First-principles data

CsMnBr3 [P63/mmc] / r2SCAN+U+rVV10 / phonon cutoff frequency: 224 cm⁻¹ / average phonon frequency: 97 cm⁻¹ / Debye temperature ΘD based on the mean phonon frequency ⟨ω⟩: 185 K / largest phonon band gap: 0 cm⁻¹ / vibrational zero-point energy: 18.0 meV per atom / constant-volume specific heat capacity at 298 K: 0.285 J/g·K
TiAl3-type NbGa3 / r2SCAN / intrinsic resistivity at 300 K: 25.0 μΩ-cm
Li5Pt2H9 [I4/mcm, #140], holes / r2SCAN with spin–orbit coupling (remark: The undoped crystal's own electrons and holes change the coefficient by 10 μV/K or more up to 10¹⁹ per cm³ at 300 K, up to 10²⁰ at 600 K and up to 10²⁰ at 900 K, and the second set's often at heavier doping and lower temperature too. Those values, of which some even have their sign reversed, hang on the gap, and on giving electrons and holes the same relaxation time. r2SCAN usually makes a gap too narrow. HSE06 gives these bands a gap of 0.78 eV) / thermoelectric power (TEP) at 600 K with doping of 1e+18 per cubic centimetre: -108 μV/K / thermoelectric power (TEP) at 600 K with doping of 1e+19 per cubic centimetre: -16 μV/K / thermoelectric power (TEP) at 600 K with doping of 1e+20 per cubic centimetre: 218 μV/K / thermoelectric power (TEP) at 600 K with doping of 1e+21 per cubic centimetre: 72 μV/K
GeNb2O6 [C2/c, #15] / r2SCAN (remark: has imaginary modes) / largest imaginary phonon frequency: -116 cm⁻¹ / phonon cutoff frequency: 933 cm⁻¹ / highest Γ-point LO phonon wavenumber: 928 cm⁻¹
CsCu2ICl2 [P21/m, #11], electron carriers / HSE06 with spin–orbit coupling / maximum power factor divided by relaxation time at 300 K: 2.5 ×10¹⁰ W/(m K² s) / maximum power factor divided by relaxation time at 600 K: 6.7 ×10¹⁰ W/(m K² s) / maximum power factor divided by relaxation time at 900 K: 11 ×10¹⁰ W/(m K² s)
Ni5Ga3 [Cmmm] / r2SCAN / electron–phonon coupling constant λ: 0.18 / percentage of the electron-phonon coupling constant λ from the three lowest branches: 24 % / SC transition temperature (Tc): 0.00 K / anisotropic superconducting transition temperature: 0.00 K / γ (with electron-phonon mass enhancement): 10 mJ/(K² mol of formula units) / total DOS at the Fermi level (both spins): 0.47 per eV per atom
Sr3Ga3Ge2NbO14 [P321, #150], electron carriers / r2SCAN with spin–orbit coupling / max. power factor/τ (Seebeck magnitude ≥ 100 μV/K, T = 300 K): 6.3 ×10¹⁰ W/(m K² s)
(H3O)In(HPO3)2 [P63mc, #186] / r2SCAN+rVV10 / calculated Eg (direct): 4.74 eV
GeO [Imm2] / r2SCAN and r2SCAN+rVV10 / low-frequency dielectric constant: 7.1
ScPtAl [Pnma, #62] / r2SCAN / square root of the per-axis mean-square displacement (MSD) of Sc at 298 K: 0.085 Å / square root of the per-axis mean-square displacement (MSD) of Pt at 298 K: 0.080 Å / square root of the per-axis mean-square displacement (MSD) of Al at 298 K: 0.085 Å
Cd2Sn2SbP3 [C2, #5] / r2SCAN+rVV10 and r2SCAN (remark: signs depend on the cell's orientation) / piezoelectric strain coefficient d34: -0.9 pC/N / piezoelectric strain coefficient d36: -1.4 pC/N
B2 HfRu / PBEsol with spin–orbit coupling / electron–phonon coupling constant λ: 0.12 / percentage of the electron-phonon coupling constant λ from the three lowest branches: 37 % / SC transition temperature (Tc): 0.00 K / anisotropic superconducting transition temperature: 0.00 K / γ (with electron-phonon mass enhancement): 1.0 mJ/(K² mol of formula units) / total DOS at the Fermi level (both spins): 0.20 per eV per atom
Cs2PdI2Cl4 [I4/mmm, #139], holes / HSE06 with spin–orbit coupling / max. power factor/τ (Seebeck magnitude ≥ 100 μV/K, T = 300 K): 12 ×10¹⁰ W/(m K² s)
CoV2S4 [C2/m, #12] / r2SCAN / heat of formation: -1.02 eV/atom
Hf3GaC2 [P63/mmc, #194] / r2SCAN / u_rms of Hf along c at 298 K: 0.053 Å / r.m.s. amplitude of thermal vibration of Hf transverse to the c-axis at T = 298 K: 0.050 Å / u_rms of Ga along c at 298 K: 0.059 Å / r.m.s. amplitude of thermal vibration of Ga transverse to the c-axis at T = 298 K: 0.125 Å / u_rms of C along c at 298 K: 0.064 Å / r.m.s. amplitude of thermal vibration of C transverse to the c-axis at T = 298 K: 0.059 Å
CsLi2Cl3 [Pbcn], holes / HSE06 with spin–orbit coupling / maximum power factor divided by relaxation time at 300 K: 10 ×10¹⁰ W/(m K² s) / maximum power factor divided by relaxation time at 600 K: 17 ×10¹⁰ W/(m K² s) / maximum power factor divided by relaxation time at 900 K: 20 ×10¹⁰ W/(m K² s)
Ba2FeTaO6 [Fm-3m, #225], 600 K / r2SCAN+U / 50% quantile of the κL-weighted phonon frequency distribution for a 100 nm grain size: 107 cm⁻¹ / 90% quantile of the κL-weighted phonon frequency distribution for a 100 nm grain size: 337 cm⁻¹
Cs2AgTaS4 [Fddd, #70] / r2SCAN+rVV10 / heat of formation: -1.25 eV/atom
Ga2V2O7 [C2/c] / r2SCAN+U / magnetic moment: 0.18 Bohr magnetons per atom
BaMg4Ge3 [P4/mmm, #123], holes / r2SCAN with spin–orbit coupling (remark: The undoped crystal's own electrons and holes change the coefficient by 10 μV/K or more up to 10²⁰ per cm³ at 300 K, up to 10²¹ at 600 K and up to 10²¹ at 900 K, and the second set's often at heavier doping and lower temperature too. Those values hang on the overlap, and on giving electrons and holes the same relaxation time. r2SCAN can close a real gap. HSE06 gives these bands no gap) / thermoelectric power (TEP) at 600 K with doping of 1e+18 per cubic centimetre: 38 μV/K / thermoelectric power (TEP) at 600 K with doping of 1e+19 per cubic centimetre: 40 μV/K / thermoelectric power (TEP) at 600 K with doping of 1e+20 per cubic centimetre: 58 μV/K / thermoelectric power (TEP) at 600 K with doping of 1e+21 per cubic centimetre: 81 μV/K
GdNiIn [P-62m, #189] / PBEsol / ρ (I ∥ a) at 300 K: 68 μΩ-cm / electrical resistivity along the c axis at 300 K: 32 μΩ-cm
AuAsSe [Pca21, #29] / r2SCAN+rVV10 and r2SCAN / C44: 40.7 GPa / C55: 9.8 GPa / C66: 5.6 GPa
MgGa2SnN4 [I-42m, #121] / r2SCAN / low-frequency dielectric constant: 10.1
Zn3BeTe4 [P-43m, #215], holes / r2SCAN with spin–orbit coupling / maximum power factor divided by relaxation time at 300 K: 6.0 ×10¹⁰ W/(m K² s) / maximum power factor divided by relaxation time at 600 K: 17 ×10¹⁰ W/(m K² s) / maximum power factor divided by relaxation time at 900 K: 33 ×10¹⁰ W/(m K² s)